| Crystal | Case | Method | Remark | IS energy referenced to the separated reactants, neutral dangling bond and gas-phase H2O [eV] |
|---|---|---|---|---|
| a Si dangling bond (backed by two Si and one O) near the interface of HfO2 on Si(001) | 0.6 Å into the Si from interface 2, the lower (001) face of Si against HfO2, total charge 0, reaction: Si• + H2O → Si-OH + H | HSE06 hybrid DFT | one path at one site in one model; the released atom ends up bonded, not free; an end point may not be fully relaxed; the path dips below its start; not checked against measurements | -0.17 |